the Sr-Al-Ag compound SrAl2Ag (No. 123) was studied in PET-OMat-S (machine-learned potential), where its bulk modulus equals 47 GPa.